Calculated properties

compound, space group, case, method, remark, result
oxygen interstitial defect in amorphous In-Ga-Zn oxide of metal composition In:Ga:Zn = 1:1:2, -, "charge 0, as a peroxide ion, with O bonded to Ga at 1.93 Å, In at 2.19 Å, and O bonded to In at 2.07 Å, Zn at 2.20 Å", DFT-r2SCAN, a learned potential made the glass, "O-O bond length 1.479 Å; highest harmonic wavenumber of the defect's atoms, with the host held 876 cm-1; mean Bader charge of that O -0.70 e"
the reaction Al(CH3)3* → Al(CH3)2* + CH3* on Al-terminated θ-CuAl2(001) precovered with 2.2 acac per nm², -, "1.83 nm² cell, acac: acetylacetonate", rev-vdW-DF2, "this method missed its lab check on clean surfaces' barriers; the surface itself rearranges; the layer rearranges into a higher form than its reference, and a lower one may exist; the layer has a lower arrangement that the search missed; the barrier may be too low, as DFT didn't follow the whole path; getting through the layer probably has a higher barrier", reverse activation barrier from the separately adsorbed products 1.53 eV
diamond cubic elemental silicon, Fd-3m, "substitutional C impurity neighboring a substitutional Sb impurity, charge 0, spin 1/2, about C3v symmetry, nucleus: Si with 1 C at 1.94 Å and 3 Si at 2.36 to 2.41 Å, 1.94 Å from the atom with the most spin, mean of 3 alike", PBEsol on HSE06 geometries, -, net spin on the atom (in its Voronoi cell) 0.014 electrons
amorphous HfO2 film surface with an areal OH density of 6.7/nm², -, "reaction Ru(C6H6)(chd) → Ru(C6H6)* + chd (Ru(C6H6)(chd) = (benzene)(1,3-cyclohexadiene)ruthenium), lateral cell area: 1.19 nm²", r2SCAN+rVV10, one patch of a glass that a learned potential made, length of the new Ru-O bond in the product 2.38 Å
bare Mo(110), -, "MoCl5 adsorbed on a full inhibitor layer of butanethiol (bound by BuSH → C4H9S* + ½ H2; 5.9 per nm²), less one molecule per cell,, 1.54 nm² cell, gas at 10 Pa", transition-state theory on r2SCAN+rVV10, "not checked against measurements; it binds more strongly between the inhibitors; the adsorbed precursor is ionized, so this holds only at about one per cell; with estimated vibrations", "log10 of the equilibrium fractional coverage by the intact molecule, ignoring reactions (400 °C) 0.0"
Et2S adsorbed on α-cristobalite SiO2(101) with 4.9 single silanols per nm², -, "non-dissociative adsorption, θ = 0.61 nm⁻²", ωB97M-V//r2SCAN+rVV10, the same calculation in r2SCAN+rVV10 missed its lab check, adsorption energy (negative if bound) -0.72 eV
gaseous Ir(OMe)2, -, name: dimethoxoiridium, ωB97X-D3(BJ), a ground state's spin is unsure, Ir-O distance (center to ligand) 1.800 Å; O-Ir-O angle 178 degrees
clean c-TaN(100) with a distorted structure, -, "intact adsorbed aniline, at a coverage of 0.65/nm²", r2SCAN on r2SCAN+rVV10 geometries, "the thin slab distorts; the surface is metastable, as it has a lower form", work function with the adsorbate 3.06 eV
"BCl3 on hydroxyl-covered rutile SnO2 (110) with μ1-OH and bridging OH densities of 4.7 and 4.7 nm⁻², respectively", -, "non-dissociative adsorption, θ = 0.78 nm⁻²", rev-vdW-DF2//r2SCAN+rVV10, not checked against measurements; depends on the slab's thickness, adsorption energy (negative if bound) -1.11 eV
"P42/nmc tetragonal Hf0.5Zr0.5O2:(Al,F), Al on 3.12% of cation sites, F on 1.56% of anion sites", -, "zero external stress, random alloy modelled by one Zr16Hf15AlO63F SQS", DFT (LDA), not checked against measurements, shortest edge of the pseudocubic cell 5.014 Å; middle edge of the pseudocubic cell 5.016 Å; longest edge of the pseudocubic cell 5.103 Å
Al8Mo3, C2/m, "0.2 at.% excess Mo, cell with β = 101°", RPBE + transition-state theory with r2SCAN vibrations, the same calculation in r2SCAN missed its lab check on diffusion in compounds; a lower path may exist, Arrhenius activation energy at 300 °C of the net-transport (not tracer) diffusivity of Mo (along c) 2.63 eV; log10 of the net-transport (not tracer) diffusivity of Mo in cm²/s at 100 °C (along c) -40.2; log10 of the net-transport (not tracer) diffusivity of Mo in cm²/s at 300 °C (along c) -27.8; log10 of the net-transport (not tracer) diffusivity of Mo in cm²/s at 400 °C (along c) -24.3
freestanding AlN thin film with (0001) orientation and 6 cation layers derived from the wurtzite structure (P63mc), -, "2 each of Cl⁻ and H⁺ adsorbed on the positive and negative surfaces, respectively, per 2×2 cell of 33 Å²", r2SCAN+rVV10, not checked against measurements; sensitive to the arrangement of H, vacuum level at the polarization's positive face minus that at its negative face -1.12 eV
amorphous InGaZnO4 of low density (4.75 g/cm³), -, "O atom (neighbours Zn at 1.96 Å (which has 4 O), Zn at 2.03 Å (4 O), In at 2.08 Å (3 O), Zn at 2.22 Å (5 O); 3.09 Å from the defect) at an O vacancy holding one H (charge +1; as H on metal; the missing O was bonded to 1 In, 1 Ga and 1 Zn; nearest metals In at 2.0 Å, Zn at 2.0 Å, Ga at 3.4 Å, In at 3.6 Å and Zn at 4.1 Å)", LAK on r2SCAN geometries, "such values missed their lab check; a learned potential made the glass; the sign means little, as η is near 1", quadrupole coupling C_Q of ¹⁷O -2.50 MHz; field-gradient asymmetry η 0.98
"O-covered Ir(111) (0.25 ML, fcc sites, 2×2)", -, "surface O atom (bonded to H, and to Si of the adsorbate; 1.8 Å above the adsorbate-free surface's top heavy atom) beside reacted SiH3Cl (split into ClSi (on Ir and O), 2 × H (on Ir) and OH (with O from the slab, with no bond to the surface)), at a coverage of 0.98/nm²", RPBE ΔSCF on r2SCAN+rVV10 geometries, "its lab check passed, but had no case like this; other products may be lower", "core-level O 1s binding energy (from the Fermi level, calibrated to one measured line) 531.33 eV"
reaction TiCp2* → Ti(cyclo[CCHCHCHCH])(Cp)* + H* on Si-terminated C54-TiSi2(111), -, -, rev-vdW-DF2, this method puts whole depositions too far uphill, reaction energy (each species adsorbed separately) -0.66 eV
"stepped silicon (001)-(2×1) surface, rebonded SB edge structure, all other surface sites capped by H", -, "reaction Ge2H6(g) → GeH3* + GeH3* (dissociative adsorption; GeH3 goes to the Ge atom and GeH3 to the Si atom) at two neighbouring rebonded atoms at a step's foot (bare Si and bare Ge), 4.73 nm² slab cell", r2SCAN+rVV10, -, zero-point correction to the activation barrier (from the adsorbed state) -0.05 eV; zero-point correction to the transition-state energy (relative to the separated reactants) -0.05 eV; zero-point correction to the adsorption energy before reaction 0.00 eV
"Si• with Ge, O and Si back bonds near the interface of HfO2/SiO2 on Si0.75Ge0.25(001) coherently strained to Si", -, "0.6 Å into the Si0.75Ge0.25 from interface 1, the upper (001) face of Si0.75Ge0.25 against SiO2, total charge 0, reaction: Si• + H2S → Si-SH + H", DFT-HSE06, "one path at one site in one model; the released atom ends up bonded, not free; an end point may not be fully relaxed; more than one step, with one saddle converged; not checked against measurements", energy of the transition state relative to the neutral dangling bond alone and H2S in the gas 1.33 eV
B solute at the Ir(111)∥bcc-Ta(110) CSL interface, -, "0.77 nm² of interface per solute atom, supercell with 6:5 surface cells, rotation angle 19.5°, in-plane strains in Ta of 0.8% and -1.3%", RPBE, "the same calculation in r2SCAN missed its lab check; an idealized interface, with no sites tried inside the Ta; the conductor would break within itself first", Rice-Wang change in the work of separation per solute atom (negative if embrittling) (solute on the Ta fracture surface) -0.37 eV
Cu(cyclo[CH2CH2CHCHCH2CHCHCH])(hfac) adsorbed on Cu(111), -, hfac: hexafluoroacetylacetonate, rev-vdW-DF2, "some starts fell apart, so it may be short-lived", net Bader charge on the adsorbate -0.44 e; work function change on adsorption (one adsorbate per 1.41 nm²) -0.33 eV; highest harmonic wavenumber of the adsorbate 3130 cm-1
intermediate of the gas-phase ligand exchange MoCl4 + Al(N(CH3)2)3 → Mo(N(CH3)2)Cl3 + Al(N(CH3)2)2Cl, -, "spin multiplicity 3, containing both old and new bonds", PBE0-D3(BJ)//ωB97X-D3(BJ), not checked against measurements, enthalpy at 298 K relative to the separated reactants -197.8 kJ/mol
gas-phase DEA reaction HfF(NH2) + e⁻ → Hf(NH2) + F⁻, -, -, PBE0-D3(BJ)//ωB97X-D3(BJ), not checked against measurements; the spin-orbit correction may lower a closed shell slightly too much, thermochemical threshold energy at 0 K 3.49 eV
amorphous In-Zn-O with In:Zn = 1:3, -, "O atom (bonded to 3 In and 1 Zn at 2.07 to 2.39 Å), defect-free quenched configuration #1", r2SCAN with semicore states, such values missed their lab check; a learned potential made the glass, quadrupole coupling C_Q of ¹⁷O -4.14 MHz
one Mo atom on free-standing monolayer 1H-WS2 with one S vacancy in the upper face, -, -, rev-vdW-DF2 on r2SCAN+rVV10 geometries, "not checked against measurements; from below, a trap on the path costs more to leave; assumes that the spin changes freely", barrier to pass through the sheet from where it lands (from above) 4.58 eV; barrier to pass through the sheet from where it lands (from below) 1.89 eV
dinickel silicide, Pnma, -, RPBE on rescaled r2SCAN geometries, not checked against measurements, bulk ballistic conductance per area at 300 K (along [010]) 0.645 ×10¹⁵ S/m²